Simulation summary

formula  symmetry  case  theory  remark  work function φ [eV]
V5Cr4  I4/mmm  (110) surface, 18.4 Å film  DFT (LDA)  -  5.10
Ir3Pt  P4/mmm, no. 123  (1 1 0) surface plane, 3.8-Å-thick slab  hybrid DFT (HSE06)  -  6.00
PtAg5  P4/mmm, no. 123  (1 1 0) surface plane, 6.0-Å-thick slab  DFT (r2SCAN)  -  4.48
Ti5WRu6  -  (001)-oriented slab, t_film ≈ 13 Å, surface ∥ parent {110}_cubic, outermost Ru → Rh  DFT (r2SCAN)  -  4.41
Ti2NbSb  -  (110) film, about 10 Å thick (on the ordered crystal's own axes)  HSEsol  -  4.37
Mn3Sn2  -  (10-11) film, about 9 Å thick, with Ga for the outermost Sn  DFT-PBEsol  doubtful  4.56
SrCa2Zn3  P4/mmm, no. 123  (1 1 0) surface plane, 10.4-Å-thick slab  DFT-PBEsol  -  3.02
Nb4W5  I4/mmm, no. 139  (1 0 0) surface plane, 14.4-Å-thick slab  DFT (r2SCAN)  -  3.93